First-principles data

Calculations on the elementary reaction MoBr₄(ads) + SiH₃(ads) → MoBr₃(ads) + SiH₃Br(ads) on Si-terminated hex-MoSi₂(101̄1) with RPBE//rev-vdW-DF2 (remark: this method puts whole depositions too far uphill; the surface itself rearranges) yield a ΔE_rxn (species adsorbed separately) of 0.13 eV.

With DFT-r2SCAN, we obtain for a Zn atom (bonded to 4 O; 2.25 Å from the defect) at interstitial H (charge +1; as a hydroxyl; nearest metals Zn at 2.2 Å, Zn at 2.3 Å, Zn at 2.4 Å, Zn at 2.5 Å and Zn at 2.6 Å) in amorphous In-Zn-O with In:Zn = 1:5 (remark: such values missed their lab check; a learned potential made the glass) a ⁶⁷Zn quadrupolar coupling constant C_Q of 16.0 MHz and a η (EFG) of 0.77.

Calculations on the reaction Ir(MeCp)(chd)* + O* → Ir(MeCp)* + cyclo[CH(O)CHCH2CH2CHCH]* on Ir(100) (chd: 1,3-cyclohexadiene) with harmonic transition-state theory on rev-vdW-DF2 (remark: this method missed its lab check on barriers; the path may rise further; the barrier may be far too high, as the path may not begin at the reactant's lowest pose; only an estimate, as no saddle converged) yield a log10 of the reverse rate coefficient in s⁻¹ per surface site at 300 °C, for unit coverages of the reacting species of -5.8.

Calculations on the reaction O-H* + Ti(NMe2)4 → O-Ti(NMe2)3* + HNMe2 (first ligand exchange) on hydroxylated MgO(111), with 13.1 bridging OH per nm² (0.91 nm² cell) with r2SCAN+rVV10 (remark: this method missed its lab check on barriers; a higher saddle may lie on the way; crowded by its periodic images) yield an activation energy from the adsorbed state of 0.85 eV, a transition state energy E_TS referenced to the non-interacting reactants of 0.00 eV, a reverse energy barrier from the product state before desorption of 1.21 eV and an overall ΔE‡ including the desorption step (greatest rise from any state to any that follows it) of 0.85 eV.

Calculations on an N atom (in C12H33HfN4; bonded to 2 C and Hf; N-C 1.45 to 1.46 Å, N-Hf 2.07 Å; one of 2 alike) of reacted Hf(NEtMe)4 (turned into C12H33HfN4 (with H from the slab, on O)) on hydroxylated (111) surface of bixbyite-type In₂O₃ with a bridging OH coverage of 3.4 nm⁻² (coverage 0.56 per nm²) with r2SCAN ΔSCF on r2SCAN+rVV10 geometries (remark: its lab check passed, but had no case like this; other products may be lower) yield an E_B(N 1s) (adsorbate-free surface E_vac = 0, calibrated to one experimental line) of 402.22 eV.

With DFT-r2SCAN, we obtain for an O atom (bonded to 2 Ga and 2 Zn; 2.85 Å from the defect) at an O vacancy holding one H (charge +1; as H on metal; the missing O was bonded to 1 Ga and 2 Zn; nearest metals Ga at 1.7 Å, Zn at 2.0 Å, Zn at 2.2 Å, Zn at 2.9 Å and Zn at 3.8 Å) in amorphous Ga-Zn-O with Ga:Zn = 1:1 (remark: not checked against measurements; a learned potential made the glass; without the cell's charged background, about 0.2 eV higher per unit of positive charge; with the core hole its sign may differ) an O 1s XPS binding energy shift (initial-state approximation) referenced to the mean of all O sites in the defect-free film of 0.86 eV and a defect-induced initial-state shift in the O 1s binding energy of the same atom of 0.34 eV.

Calculations on the reaction Si-O + H2 → Si-H + H-O of one molecule with one Si-O bond in Hf₂Si₂O₅N₂ (amorphous) (at one 1.61 Å bond picked for a low transition state, with the attacked Si bonded to 3 O and 1 N, and the leaving O to 1 Si and 1 Hf at an angle of 97° to the bond) with r2SCAN+rVV10 (remark: barely checked against measurements; a learned potential made the glass; other bonds change too; probably about 0.2 eV too low, to judge by coupled cluster on molecules; the search is unsure in glasses with a metal; includes the molecule's move from another atom, where it may react more easily; the attacked bond doesn't fully break; a higher saddle may lie on the way) yield a barrier to reaction from the molecule's energetically most favourable state beside the bond of 0.79 eV.

Calculations on gaseous TiCl4(PH3) (name: tetrachloro(phosphine)titanium) with G0W0@ωB97X-D3(BJ)//ωB97X-D3(BJ) (remark: not checked against measurements) yield an ionization energy of occupied level 1, counted from the highest, degenerate levels grouped of 10.4 eV, an ionization energy of occupied level 2, counted from the highest, degenerate levels grouped of 11.2 eV, an ionization energy of occupied level 3, counted from the highest, degenerate levels grouped of 11.6 eV, an ionization energy of occupied level 4, counted from the highest, degenerate levels grouped of 12.4 eV, an ionization energy of occupied level 5, counted from the highest, degenerate levels grouped of 12.8 eV and an ionization energy of occupied level 6, counted from the highest, degenerate levels grouped of 13.1 eV.

Calculations on Y on Al's site next to Y on Al's site in α-Al2O3 in R-3c (in its lowest form at each charge) with DD-r2SCAN (remark: the supercell may bias an open shell's anisotropy; not checked against measurements) yield a sensitivity of the defect formation energy to biaxial tensile strain in the (001) plane, charge state -1, electron chemical potential at the VBM of -1026 meV/%, a lowest slope of formation energy vs. tensile strain among defect orientations, uniaxial stress along [100], charge -1, Fermi level at the valence band maximum of -424 meV/% and a formation energy change per unit tensile strain under [100] uniaxial stress, highest value over orientations, q = -1, E_F at the valence band maximum of -299 meV/%.

With HSE06 at r2SCAN's lattice, we obtain for the H–Ga complex (Hᵢ–Ga_Sn) in rutile SnO₂ (charge 0, Cs symmetry) a d(H–O) at the defect of 0.977 Å and a H···O distance from the defect H atom to the nearest acceptor it points toward of 2.169 Å.

Calculations on a hydroxyl's O at interstitial H (charge -1; with two electrons trapped on metals) in amorphous InGaZnO4 with DFT-r2SCAN (remark: such values missed their lab check; a learned potential made the glass; some sites may ionize in a larger cell; some sites aren't minima in HSE06; most sites include a lasting rearrangement of the glass; most sites are probably less stable than at charge +1) yield an average absolute ¹⁷O quadrupole coupling constant C_Q for 64 sites of 5.70 MHz, a ¹⁷O NMR quadrupolar coupling magnitude abs(C_Q), lowest of 64 sites of 3.89 MHz, a ¹⁷O NMR quadrupolar coupling magnitude abs(C_Q), highest of 64 sites of 7.53 MHz, a standard deviation (1σ) of the magnitude of the ¹⁷O quadrupolar coupling constant C_Q over 64 sites of 0.85 MHz and a ¹⁷O quadrupole coupling constant magnitude C_Q averaged over the 5 sites where the ¹⁷O bonds to 2 Ga of 6.29 MHz.

Calculations on polar orthorhombic HfO₂ (space group Pca2_1) with 6.25% of the cations replaced by Ba and 12.5% by Nb (stress-free, one quasi-random Hf26Nb4Ba2O64 cell, uniform polarization reversal with oxygen crossing the cation planes, through Pbcm) with DFT-PBEsol (remark: the same calculation in r2SCAN+rVV10 missed its lab check; real films switch at far lower fields) yield an intrinsic coercive field from the maximum slope of the switching path, forward of 14.5 MV/cm and an intrinsic coercive field for backward switching, from the steepest slope of the energy path of 15.3 MV/cm.

With r2SCAN+rVV10 with HSE06 band edges, we obtain for a Sn dopant on a Te site in cubic ordered Mg₀.₇₅Cd₀.₂₅Te in #215 (an ordered alloy, in the growth that favours it most, with chemical potentials relative to the elements of 0 eV for Sn and -1.03 eV for Te) (remark: not checked against measurements) a defect formation enthalpy with the Fermi energy at midgap of 2.60 eV.

Calculations on a Ga atom (bonded to 5 O; 3.28 Å from the defect) at an O vacancy holding one H (charge -1; as H on metal; the missing O was bonded to 1 In, 2 Ga and 1 Zn; nearest metals Ga at 1.7 Å, Zn at 2.1 Å, In at 2.3 Å, Ga at 2.6 Å and Ga at 3.4 Å) in amorphous phase of In-Ga-Zn-O with 1:4:1 cation stoichiometry with HSE06 on r2SCAN geometries (remark: such values missed their lab check; a learned potential made the glass; metals trap two of the electrons, and in HSE06 such forms are almost never as stable as charge +1; includes a lasting rearrangement of the glass) yield a ⁷¹Ga quadrupolar coupling constant C_Q of 16.8 MHz.

Calculations on an ordered monolayer of the thiol C4H10S (R-SH → RS* + H*, R = butyl, H* on a surface anion) on bare tetragonal SrTiO3(001), TiO2-ended (3.3 molecules per nm², 1 per cell) with optB88-vdW on rev-vdW-DF2 geometries (remark: this kind of calculation missed its lab check; such changes were mostly too negative) yield a coating-induced vacuum level shift without band bending of 0.27 eV.

With DFT-r2SCAN, we obtain for a Co dopant on a Ta site in B-Ta₂O₅ a net atomic charge of Co from Bader analysis, defect charge state +5 of 1.74 e, a net atomic charge of Co from Bader analysis, defect charge state 0 of 1.78 e and a net atomic charge of Co from Bader analysis, defect charge state -3 of 1.47 e.